Simulation summary

We ran DFT-r2SCAN on ruthenium impurity at the CSL Σ9 (114)[11̄0] symmetric tilt boundary in fcc rhodium (replacing the least crowded rhodium atom, one solute atom for every 1.23 nm²) (remark: this method missed its lab check) and found that its segregation energy from a substitutional site in bulk Rh (negative if bound) is 0.15 eV.